Q: What does r²SCAN with semicore states give for an O atom (bonded to 2 Ga and 2 Zn at 1.82 to 2.35 Å) in glassy InGaZnO<sub>4</sub> (undefected host, quenched structure no. 5) (remark: such values missed their lab check; a learned potential made the glass; the sign means little, as η is near 1)?
A: The NQCC C_Q for ¹⁷O is -2.94 MHz.